{"formula": "CeSnO4", "sg": "P4/mmm", "case": "1 + 1 superlattice", "xc": "HSE06", "density [g/cm³]": 7.430, "mean distance to the nearest neighbour [Å]": 2.244, "lattice constant a [Å]": 3.704, "lattice constant c [Å]": 5.260, "mean distance from Ce to its 8 nearest neighbours [Å]": 2.314, "mean distance from Sn to its 8 nearest neighbours [Å]": 2.230}
{"formula": "rhombohedral Zn₂AgB", "sg": "R3m", "xc": "r2SCAN", "density [g/cm³]": 7.728, "mean distance to the nearest neighbour [Å]": 2.377, "lattice constant a [Å]": 2.869, "lattice constant c [Å]": 22.56, "mean distance from the Zn site to its 3 nearest neighbours [Å]": 2.248}
{"formula": "CsRbIn2O4", "sg": "I-4", "xc": "r2SCAN", "density [g/cm³]": 5.261, "mean distance to the nearest neighbour [Å]": 2.280, "lattice constant a [Å]": 6.251, "lattice constant c [Å]": 8.272, "mean distance from In to its 4 nearest neighbours [Å]": 2.060}
{"formula": "tetragonal TiGeAs", "sg": "P4/nmm", "xc": "r2SCAN", "density [g/cm³]": 6.518, "mean distance to the nearest neighbour [Å]": 2.615, "lattice constant a [Å]": 3.545, "lattice constant c [Å]": 7.921, "mean distance from the Ti site to its 9 nearest neighbours [Å]": 2.722}
{"formula": "tetragonal Zr₂N", "sg": "P4₂/mnm", "xc": "PBEsol", "density [g/cm³]": 6.915, "mean distance to the nearest neighbour [Å]": 2.249, "lattice constant a [Å]": 5.368, "lattice constant c [Å]": 3.274, "mean distance from the Zr site to its 3 nearest neighbours [Å]": 2.251}
{"formula": "tetragonal CoPt₇", "sg": "I4/mmm", "xc": "r2SCAN", "density [g/cm³]": 19.83, "mean distance to the nearest neighbour [Å]": 2.728, "lattice constant a [Å]": 3.894, "lattice constant c [Å]": 15.73, "mean distance from the Pt site to its 12 nearest neighbours [Å]": 2.768}
{"formula": "ThOHBr", "sg": "R-3m", "xc": "r²SCAN+D3(BJ)", "density [g/cm³]": 7.604, "mean distance to the nearest neighbour [Å]": 2.478, "lattice constant a [Å]": 3.940, "lattice constant c [Å]": 32.06, "mean distance from the Br site to its 7 nearest neighbours [Å]": 3.077}
{"formula": "orthorhombic Mg₃HgO₄", "sg": "Cmmm", "xc": "r2SCAN", "density [g/cm³]": 6.525, "mean distance to the nearest neighbour [Å]": 2.138, "lattice constant a [Å]": 6.297, "lattice constant b [Å]": 8.804, "lattice constant c [Å]": 3.098, "mean distance from the O site to its 6 nearest neighbours [Å]": 2.210}